Computed values

CuTiS2 (R3m) by r2SCAN meta-GGA -> free-carrier plasma energy without interband screening 1.60 eV, minimum Drude plasma frequency over polarization directions 1.32 eV, lowest-energy plasmon 20.28 eV, interband absorption edge 0.77 eV, solar absorptance of an opaque sample 62 %, T_vis of a 10 nm film 45 %
Mn3CoP4 (Pm) by r2SCAN meta-GGA -> B0 124 GPa
Au3In2Sn (P2_1/m) by r2SCAN meta-GGA -> width of the photon-energy range with hyperbolic dispersion 0.00 eV, average interband contribution to Im(ε) in the 800–2500 nm range 68
SnAs2Se4 (Cmcm) by r2SCAN meta-GGA -> mean Bader effective charge QB of Sn 0.92 e, mean Bader effective charge QB of As 0.63 e, mean Bader effective charge QB of Se -0.54 e
C12H36Cl2P4W (I-42m) by r2SCAN+rVV10 -> Weiss constant θ -1.3 K
CrCmO4 (I4122) by r2SCAN+U -> site-projected magnetic moment of Cr 0.88 μB, Cm local moment mCm 6.42 μB
MgAg3ZnAl (Cmcm) by r2SCAN meta-GGA -> ρλ figure of merit along the worst transport axis 10.9 ×10⁻¹⁶ Ω m²
RbCaCoCl5 (C2/c) by r2SCAN+U+rVV10 -> nearest-neighbour Co–Cl distance 2.28 Å, nearest-neighbour Ca–Cl distance 2.61 Å, nearest-neighbour Rb–Cl distance 3.14 Å
Mg3Fe3(PO4)4 (P1) by r2SCAN+U -> electron effective mass at 4° from [1−1−1] 25 m_e, electron effective mass at 8° from [01−1] 26 m_e, electron effective mass m* along a direction tilted 24° from the reciprocal axis a* 29 m_e
Ni2AlSi (P4/mmm) by r2SCAN meta-GGA -> interband imaginary permittivity ε″ at 3 eV 11, interband imaginary permittivity ε″ at 5 eV 7.2
AlCr5Se8 (F-43m) by r2SCAN meta-GGA -> electron effective mass m* 1.20 m_e
CrTa2O5N (Pmn2_1) by HSE06 hybrid DFT -> calculated band-gap energy 3.2 eV